Simulation summary

Ti2Pd2Cu2GaAl (space group P-4m2) by r2SCAN => resistivity times mean free path along worst axis 18.0 ×10⁻¹⁶ Ω m²
K2Hg2PtCl8 (space group C2/m) by r2SCAN+rVV10 => electrons per atom (filled shells, Cl 3p) 5.5, band centre from the valence band top (filled shells, Cl 3p) -2.84 eV
Y$_{2}$V$_{4}$Ga$_{3}$C$_{3}$ (space group C2/c) by r2SCAN => volume 14 Å³ per atom
C4H5LiO6 (space group P21) by r2SCAN+rVV10 => mean Bader charge (Li) 0.91 e, mean Bader charge (H) 0.42 e, mean Bader charge (C) 1.13 e, mean Bader charge (O) -1.26 e
LaUPu$_{2}$O$_{8}$ (space group Pmmm) by r2SCAN+U => mean Bader charge (La) 2.16 e, mean Bader charge (U) 2.87 e, mean Bader charge (Pu) 2.51 e, mean Bader charge (O) -1.26 e
Y8CuGa2 (space group C2/m) by r2SCAN => shear modulus 24.0 GPa, Young's modulus 62.3 GPa, Poisson ratio 0.30, density 5.11 g/cm³, hydrostatic bulk modulus 50.6 GPa, universal anisotropy index 1.0
Y2ScFe9 (space group R-3m) by r2SCAN => net magnetic moment 1.6 μB per atom
VNiIrGa (space group I-4m2) by r2SCAN => elastic constant (C11) 294 GPa, elastic constant (C12) 178 GPa, elastic constant (C13) 208 GPa, elastic constant (C33) 319 GPa, elastic constant (C44) 99.9 GPa, elastic constant (C66) 125 GPa